Calculated properties

At the r2SCAN+rVV10 level, C3H7N11O2 in Cc shows a per-atom electron population of the occupied C(2p) states of 1.8, a barycentre of the filled part of the C 2p band referenced to the valence band edge E$_{v}$ of -6.42 eV, a per-atom electron population of the occupied H(1s) states of 0.4, a barycentre of the filled part of the H 1s band referenced to the valence band edge E$_{v}$ of -7.53 eV, a per-atom electron population of the occupied O(2p) states of 4.5 and a barycentre of the filled part of the O 2p band referenced to the valence band edge E$_{v}$ of -3.46 eV. According to r2SCAN, Cr2Ir in Fd-3m has a per-atom electron population of the occupied Cr(3d) states of 5.2, a DOS-weighted average of E − E$_{F}$ over occupied Cr 3d states of -2.68 eV, a per-atom electron population of the occupied Ir(5d) states of 7.9 and a DOS-weighted average of E − E$_{F}$ over occupied Ir 5d states of -3.80 eV. At the r2SCAN level, YCuIn$_{2}$ in I4/mmm shows a per-atom electron population of the occupied Y(4d) states of 2.4, a DOS-weighted average of E − E$_{F}$ over occupied Y 4d states of -2.35 eV, a per-atom electron population of the occupied Cu(3d) states of 9.7, a DOS-weighted average of E − E$_{F}$ over occupied Cu 3d states of -3.24 eV, a per-atom electron population of the occupied In(5s) states of 1.1 and a DOS-weighted average of E − E$_{F}$ over occupied In 5s states of -5.69 eV. According to r2SCAN, BaPdCuP$_{2}$ in I$\bar{4}$m2 has a per-atom electron population of the occupied P(3p) states of 4.0 and a DOS-weighted average of E − E$_{F}$ over occupied P 3p states of -3.68 eV.